DFT results

With r²SCAN+rVV10, we obtain for the reaction B-C + CH3OH → B-OCH3 + H-C of one molecule with one B-C bond in a-SiBCN containing 8 at.% H (Si28B24N54C8H10 cell) (at one 1.6 Å bond picked as typical, with the attacked B bonded to 2 N and 1 C, and the leaving C to 2 B and 2 Si at angles of 92°, 118° and 121° to the bond) (remark: the glass is a bond-switching model; this glass's gap and easiest reactions may be those of defects) a ZPE(TS) − ZPE(free gas) − ZPE(empty glass) of -0.01 eV and a zero-point contribution to the energy of reaction (referenced to the isolated molecule and pristine glass) of 0.16 eV. Calculations on the reaction Ge-O + NH3 → Ge-NH2 + H-O of one molecule with one Ge-O bond in glassy GeO2 (at one 1.76 Å bond picked as typical, with the attacked Ge bonded to O at 1.76, O at 1.76, O at 1.76 and O at 1.77 Å, and the leaving O to 2 Ge at an angle of 126° to the bond) with r²SCAN+rVV10 (remark: a learned potential made the glass; the highest of 2 saddles; includes a lasting rearrangement of the glass; a higher saddle may lie on the way) yield a ZPE(TS) − ZPE(free gas) − ZPE(empty glass) of 0.02 eV.